We ran r2SCAN ΔSCF on HSE06 geometries on a Si atom (bonded to 4 O at 1.61 to 1.62 Å; 4.9 Å into the amorphous SiO2 from the interface) in a stack of SiO2/Si(111) (model 2) (remark: atoms' shifts narrowly missed their lab check; one small model of the interface; the frozen core made Si's shifts 12% too large in test molecules; includes this model's interface dipole) and found that its ΔEB(Si 2p) referenced to the average line position inside the silicon is 3.97 eV.